When AgLi3I4 (No. 25) is calculated with HSE06, the ρ_calc is 3.926 g/cm^3 and the average nearest-neighbor distance is 2.783 Å. We ran r²SCAN on Ni3Ti3Ge2Si (No. 44) and found that its ρ_calc is 6.235 g/cm^3, its average nearest-neighbor distance is 2.398 Å, its a is 3.955 Å, its b is 11.87 Å, its lattice parameter c is 5.595 Å and its average distance from the Ni site to its 8 nearest neighbors is 2.423 Å. We ran r²SCAN on ZnHg2PbSe4 (No. 6) and found that its ρ_calc is 6.891 g/cm^3, its average nearest-neighbor distance is 2.580 Å, its a is 6.966 Å, its b is 4.249 Å, its lattice parameter c is 8.081 Å and its lattice angle β of the conventional cell is 94.45 degrees. When RuLiSi2O6 (No. 146) is calculated with HSE06, the ρ_calc is 5.136 g/cm^3, the average nearest-neighbor distance is 1.796 Å, the a is 4.823 Å, the lattice parameter c is 12.53 Å and the average distance from the Ru site to its 6 nearest neighbors is 2.017 Å. We ran r²SCAN on Ga2Cu2La (No. 129) and found that its ρ_calc is 7.353 g/cm^3, its average nearest-neighbor distance is 2.634 Å, its a is 4.274 Å, its lattice parameter c is 10.03 Å and its d_avg (Cu site to first-shell neighbours) is 2.485 Å. When ordered Ga0.625Al0.375N (No. 38) is calculated with r²SCAN, the ρ_calc is 5.091 g/cm^3, the average nearest-neighbor distance is 1.914 Å, the a is 3.151 Å, the b is 12.60 Å, the lattice parameter c is 8.898 Å and the average distance from the N site to its 4 nearest neighbors is 1.929 Å. We ran r²SCAN on Rh3Mn2Ge (No. 194) (remark: not the ground state) and found that its ρ_calc is 8.993 g/cm^3, its average nearest-neighbor distance is 2.533 Å, its a is 5.319 Å, its lattice parameter c is 7.403 Å and its average distance from the Rh site to its 12 nearest neighbors is 2.751 Å. When V2S3Se (P3m1) is calculated with r2SCAN+D3(BJ), the ρ_calc is 4.273 g/cm^3, the average nearest-neighbor distance is 2.373 Å, the a is 3.210 Å, the lattice parameter c is 12.07 Å and the average distance from the V site to its 6 nearest neighbors is 2.385 Å. We ran PBEsol on CrFeSr2Se6 (No. 225) and found that its ρ_calc is 5.492 g/cm^3, its average nearest-neighbor distance is 2.620 Å, its a is 9.710 Å and its average distance from the Cr site to its 6 nearest neighbors is 2.442 Å. We ran PBEsol on Y2N3 (P-3m1) and found that its ρ_calc is 5.247 g/cm^3, its average nearest-neighbor distance is 2.321 Å, its a is 3.783 Å, its lattice parameter c is 5.612 Å and its average distance from the Y site to its 7 nearest neighbors is 2.402 Å. We ran HSE06 on AlSiGe2C3N (No. 6) and found that its ρ_calc is 4.651 g/cm^3, its average nearest-neighbor distance is 1.905 Å, its a is 5.174 Å, its b is 3.161 Å, its lattice parameter c is 5.465 Å and its lattice angle β of the conventional cell is 90.08 degrees. We ran r²SCAN on SnPdNiY2 (No. 44) and found that its ρ_calc is 7.322 g/cm^3, its average nearest-neighbor distance is 2.698 Å, its a is 4.411 Å, its b is 8.257 Å, its lattice parameter c is 5.749 Å and its average distance from the Sn site to its 4 nearest neighbors is 2.734 Å. We ran PBEsol on Zr6Pb2O (P-3m1) and found that its ρ_calc is 9.078 g/cm^3, its average nearest-neighbor distance is 2.446 Å, its a is 6.345 Å, its lattice parameter c is 5.130 Å and its d_avg (Zr site to first-shell neighbours) is 2.248 Å. When NiSrBr6 (No. 148) is calculated with HSE06, the ρ_calc is 4.345 g/cm^3, the average nearest-neighbor distance is 2.476 Å, the a is 6.675 Å, the lattice parameter c is 18.59 Å and the d_avg (Br site to first-shell neighbours) is 2.380 Å. When Mo6Ni5Nb (No. 71) is calculated with r²SCAN, the ρ_calc is 9.676 g/cm^3, the average nearest-neighbor distance is 2.536 Å, the a is 4.461 Å, the b is 5.431 Å, the lattice parameter c is 13.63 Å and the average distance from the Ni site to its 8 nearest neighbors is 2.613 Å. When SnK2F6 (No. 162) is calculated with HSE06, the ρ_calc is 3.157 g/cm^3, the average nearest-neighbor distance is 2.134 Å, the a is 6.141 Å, the lattice parameter c is 5.006 Å and the average distance from the K site to its 6 nearest neighbors is 2.668 Å. We ran r²SCAN on Bi2Na2O2SSe (No. 35) (ordered Cmm2 structure) and found that its ρ_calc is 6.575 g/cm^3, its average nearest-neighbor distance is 2.533 Å, its a is 5.717 Å, its b is 17.14 Å and its lattice parameter c is 9.387 Å. When Ni3CoV2 (No. 123) is calculated with PBEsol, the ρ_calc is 8.420 g/cm^3, the average nearest-neighbor distance is 2.465 Å, the a is 2.466 Å, the lattice parameter c is 10.92 Å and the average distance from the Co site to its 12 nearest neighbors is 2.464 Å. When Ti8Pt (I4/mmm) is calculated with r²SCAN, the ρ_calc is 6.429 g/cm^3, the average nearest-neighbor distance is 2.759 Å, the a is 9.833 Å, the lattice parameter c is 3.088 Å and the d_avg (Ti site to first-shell neighbours) is 2.908 Å. We ran PBEsol on Ni3Mn2CoFe6 (No. 99) (remark: doubtful) and found that its ρ_calc is 8.882 g/cm^3, its average nearest-neighbor distance is 2.450 Å, its a is 2.454 Å, its lattice parameter c is 21.11 Å and its average distance from the Mn site to its 12 nearest neighbors is 2.453 Å. When Nb2Mo5Co (Pmmm) is calculated with r²SCAN, the ρ_calc is 9.604 g/cm^3, the average nearest-neighbor distance is 2.695 Å, the a is 3.183 Å, the b is 4.442 Å, the lattice parameter c is 8.858 Å and the average distance from the Nb site to its 14 nearest neighbors is 2.911 Å. We ran r²SCAN on CdBaNaSb (No. 129) and found that its ρ_calc is 4.913 g/cm^3 and its average nearest-neighbor distance is 3.448 Å. When Hf2Ti4AgSb (Pm) is calculated with r²SCAN, the ρ_calc is 8.732 g/cm^3, the average nearest-neighbor distance is 2.676 Å, the a is 5.285 Å, the b is 5.267 Å, the lattice parameter c is 5.316 Å and the lattice angle β of the conventional cell is 90.11 degrees. We ran PBEsol on Mn5Fe (No. 123) (remark: doubtful) and found that its ρ_calc is 8.748 g/cm^3, its average nearest-neighbor distance is 2.451 Å, its a is 2.458 Å, its lattice parameter c is 10.38 Å and its average distance from the Mn site to its 12 nearest neighbors is 2.455 Å. We ran HSE06 on SnBa4H10 (No. 87) and found that its ρ_calc is 3.878 g/cm^3, its average nearest-neighbor distance is 2.587 Å, its a is 9.719 Å, its lattice parameter c is 6.148 Å and its d_avg (H site to first-shell neighbours) is 2.881 Å. When Mg4GeTeSe4 (I4/m) is calculated with r²SCAN, the ρ_calc is 4.633 g/cm^3, the average nearest-neighbor distance is 2.700 Å, the a is 8.831 Å, the lattice parameter c is 5.638 Å and the average distance from the Mg site to its 6 nearest neighbors is 2.795 Å. We ran PBEsol on NiPtFe5Mn (No. 38) and found that its ρ_calc is 10.23 g/cm^3, its average nearest-neighbor distance is 2.450 Å, its a is 2.888 Å, its b is 8.169 Å, its lattice parameter c is 8.093 Å and its average distance from the Ni site to its 14 nearest neighbors is 2.620 Å. We ran PBEsol on Hg5Cu4Mn (No. 123) and found that its ρ_calc is 13.54 g/cm^3, its average nearest-neighbor distance is 2.747 Å, its a is 3.144 Å, its lattice parameter c is 16.28 Å and its average distance from the Hg site to its 12 nearest neighbors is 2.885 Å. We ran HSE06 on HgTlF3 (No. 221) (remark: doubtful: two programs disagree under PBEsol) and found that its ρ_calc is 8.043 g/cm^3, its average nearest-neighbor distance is 2.474 Å, its a is 4.569 Å and its average distance from the Hg site to its 6 nearest neighbors is 2.284 Å. We ran r²SCAN on Cu2MgSiTe4 (No. 38) and found that its ρ_calc is 5.107 g/cm^3, its average nearest-neighbor distance is 2.563 Å, its a is 4.380 Å, its b is 8.593 Å, its lattice parameter c is 11.92 Å and its average distance from the Si site to its 4 nearest neighbors is 2.640 Å. We ran HSE06 on CoLiSi2O6 (No. 146) and found that its ρ_calc is 4.621 g/cm^3, its average nearest-neighbor distance is 1.774 Å, its a is 4.666 Å, its lattice parameter c is 12.47 Å and its average distance from the Co site to its 6 nearest neighbors is 1.877 Å. We ran r²SCAN on RuCo8 (I4/mmm) and found that its ρ_calc is 9.330 g/cm^3, its average nearest-neighbor distance is 2.460 Å, its a is 7.557 Å, its lattice parameter c is 3.569 Å and its average distance from the Co site to its 12 nearest neighbors is 2.516 Å.